Calculated properties

crystal	symmetry	system	theory	remark	result
Cu4In2SnBi	Pmm2	-	SG4	-	density of electronic states g(E) within roughly 0.4 eV on either side of the Fermi level 0.315 states/eV per atom; mixing energy relative to Cu4Sn3Bi and Cu4In3Bi in the Pmm2 structure -15.56 meV/atom
Pd3Cu4	R-3	-	GAM	doubtful	density of electronic states g(E) within roughly 0.4 eV on either side of the Fermi level 0.404 states/eV per atom
Y2FeCo3Si4	P-4m2	Rh substituting for Co (site 2 of 3), 1 in 12	r²SCAN-L	-	density of electronic states g(E) within roughly 0.4 eV on either side of the Fermi level 0.555 states/eV per atom
Nb2CSSe	-	sheet	PBEsol	-	density of electronic states g(E) within roughly 0.4 eV on either side of the Fermi level 0.249 states/eV per atom
Mg5RhCu4	P4/mmm	-	r2SCAN	-	density of electronic states g(E) within roughly 0.4 eV on either side of the Fermi level 0.294 states/eV per atom
BaMgAg	I4/mmm	neutral Ag vacancy, 30-atom cell	HSE06	-	density of electronic states g(E) within roughly 0.4 eV on either side of the Fermi level 0.671 states/eV per atom
HfTi5Nb2N8	I4/mmm	Mo_Ti defect (site 1 of 2), 1 of 10 replaced	vdW-DF-cx	-	density of electronic states g(E) within roughly 0.4 eV on either side of the Fermi level 0.437 states/eV per atom
In4Ga2As3Sb3	Pm	V_Sb× defect (next to 2 Ga and 2 In), 24 atoms per supercell	OFR2	-	density of electronic states g(E) within roughly 0.4 eV on either side of the Fermi level 0.198 states/eV per atom
Y2Fe3Al	R-3m	-	HSE06	-	density of electronic states g(E) within roughly 0.4 eV on either side of the Fermi level 0.604 states/eV per atom; spin polarization around the Fermi energy -20.46 %; maximum local spin moment 2.752 μ_B
Cu5AlP	P4/mmm	Se_P defect, 1 of 4 replaced	LDA	-	density of electronic states g(E) within roughly 0.4 eV on either side of the Fermi level 0.318 states/eV per atom
Ge9C	Cm	neutral H interstitial, 30-atom cell	GFN1-xTB (tight binding)	-	density of electronic states g(E) within roughly 0.4 eV on either side of the Fermi level 0.154 states/eV per atom
FePt6Cu	Fm-3m	Fe_Cu× defect, 32 atoms per supercell	LDA	not the ground state	density of electronic states g(E) within roughly 0.4 eV on either side of the Fermi level 1.002 states/eV per atom; spin polarization around the Fermi energy -22.64 %; maximum local spin moment 3.140 μ_B
Rh2NiInB	P2/m	Se substituting for B, 1 in 6	optB88-vdW	-	density of electronic states g(E) within roughly 0.4 eV on either side of the Fermi level 0.498 states/eV per atom
HfSeTe	C2/m	-	r²SCAN+D3(BJ)-ATM	doubtful: the average over energy may be far from the value at the Fermi level itself, and can even change the other way	density of electronic states g(E) within roughly 0.4 eV on either side of the Fermi level 0.105 states/eV per atom
PtPdCu6	P4/mmm	V_Pt× defect, 32 atoms per supercell	PBEsol	-	density of electronic states g(E) within roughly 0.4 eV on either side of the Fermi level 0.394 states/eV per atom
V4Pd4Ag3Au	C2	-	r2SCAN	doubtful	density of electronic states g(E) within roughly 0.4 eV on either side of the Fermi level 0.764 states/eV per atom; spin polarization around the Fermi energy 28.42 %; maximum local spin moment 1.989 μ_B
La2BiO2	I4/mmm	Fe_Bi defect, 20% Fe doping	LDA (VWN)	-	density of electronic states g(E) within roughly 0.4 eV on either side of the Fermi level 0.396 states/eV per atom; spin polarization around the Fermi energy -48.02 %; total magnetic moment per cell 2.891 μ_B; maximum local spin moment 3.137 μ_B
RhNiAl	Fmmm	-	vdW-DF	-	density of electronic states g(E) within roughly 0.4 eV on either side of the Fermi level 0.688 states/eV per atom
TaRhCoZn	I-4m2	Zn_Rh× defect, 32 atoms per supercell	SOGGA	-	density of electronic states g(E) within roughly 0.4 eV on either side of the Fermi level 0.488 states/eV per atom
YScZn6	P4/mmm	Ga_Zn defect (next to 8 Zn), 1 of 24 replaced	r2SCAN	-	density of electronic states g(E) within roughly 0.4 eV on either side of the Fermi level 0.296 states/eV per atom
TaW4S8Se2	P1	As substituting for Se (site 2 of 2), 1 in 4	HSE12s	doubtful: the average over energy may be far from the value at the Fermi level itself, and can even change the other way	density of electronic states g(E) within roughly 0.4 eV on either side of the Fermi level 0.247 states/eV per atom
Cu2ZnGaTe4	I-42m	In substituting for Zn, 1 in 4	r²SCAN+rVV10	-	density of electronic states g(E) within roughly 0.4 eV on either side of the Fermi level 0.375 states/eV per atom
NbMo2SSe5	-	S_Se× defect (site 2 of 5) in a sheet, 27 atoms per supercell	GFN1-xTB (tight binding)	-	density of electronic states g(E) within roughly 0.4 eV on either side of the Fermi level 0.622 states/eV per atom
TaAl	I41/amd	Ga substituting for Al, 1 in 18	rMS-RPBEl	-	density of electronic states g(E) within roughly 0.4 eV on either side of the Fermi level 0.583 states/eV per atom
LuPdSn	P31m	Sc_Lu defect, 1 of 9 replaced	r2SCAN	-	density of electronic states g(E) within roughly 0.4 eV on either side of the Fermi level 0.373 states/eV per atom
Ti3ZnAl2	P4/mmm	Pb_Al defect, 1 of 18 replaced	HSE06	-	density of electronic states g(E) within roughly 0.4 eV on either side of the Fermi level 0.614 states/eV per atom
LaCo2BP	I4mm	V_Co× defect, 25 atoms per supercell	PBEsol	-	density of electronic states g(E) within roughly 0.4 eV on either side of the Fermi level 0.586 states/eV per atom
Zr3Ta2AlC2	P3m1	-	HSE06	-	density of electronic states g(E) within roughly 0.4 eV on either side of the Fermi level 0.491 states/eV per atom
La2AgAl7	P4mm	Ga_Al defect (site 4 of 5), 1 of 28 replaced	r2SCAN	-	density of electronic states g(E) within roughly 0.4 eV on either side of the Fermi level 0.343 states/eV per atom
Ba2AuAg3Sn4	P-4m2	V_Ba× defect, 30 atoms per supercell	optB88-vdW	-	density of electronic states g(E) within roughly 0.4 eV on either side of the Fermi level 0.514 states/eV per atom
Sb3AsTe3	C2/m	neutral Sb-on-As antisite, 42-atom cell	HSE06+D3(BJ)	-	density of electronic states g(E) within roughly 0.4 eV on either side of the Fermi level 0.134 states/eV per atom
Pd6SnSb2	P-62m	neutral Sb-on-Pd antisite (12-fold site), 27-atom cell	r²SCAN+SOC	-	density of electronic states g(E) within roughly 0.4 eV on either side of the Fermi level 0.378 states/eV per atom